| crystal | case | functional | remark | result |
|---|---|---|---|---|
| amorphous SiO₂ surface with an OH density of 4.1 nm⁻² | etch step (*O)SiF3 + HF(g) → *OH + SiF4(g) (HF breaking the last Si-O back bond; once the site has reacted with 1 HF), Si site, starting bonds (Å): F 1.56, F 1.57, F 1.57, O 1.59, cell 1.45 nm² | r2SCAN+rVV10 | this method missed its lab check on barriers; one patch of a glass that a learned potential made; one site of one small amorphous model; the saddle covers only part of the step; the surface is metastable, as it has a lower form | activation barrier relative to the adsorbed state 1.42 eV; apparent activation barrier relative to the separated reactants 0.64 eV; backward barrier from the adsorbed product state 1.08 eV |
| Si(100) 2×1 with both atoms of every dimer bearing one H | etch step (*Si)SiF3 → *SiF + SiF2(g) (SiF2 leaving; once the site has reacted with 2 HF), 1.18 nm² supercell | ωB97M-V//r2SCAN+rVV10 | r2SCAN+rVV10 missed its lab check on barriers | activation energy Ea 2.11 eV; backward barrier from the adsorbed product state 0.57 eV; maximum energy climb along the path through desorption, from any state to a later one 2.11 eV |